Calculated properties

According to r²SCAN, Ba2LaYPd4 in Pmm2 has a magnetic moment per atom of 0.00 μB/atom.
According to HSE, CdO4Se in Pmn21, orthorhombic has a calculated band-gap energy of 4.21 eV.
According to r2SCAN+rVV10, RbCuCl2 in I4/mcm has a formation energy of -1.45 eV per atom.
At the a learned potential, on a structure that the potential relaxed and DFT didn't level, MoAl4Si in C2221 shows a volume after relaxation with a machine-learning interatomic potential instead of DFT of 14.82 Å³/atom, a MLIP formation energy (MLIP-relaxed structure, no DFT relaxation) of -0.158 eV per atom and a MLP-predicted formation energy with respect to competing phases for a structure relaxed by the MLP only, without DFT of 87 meV/atom.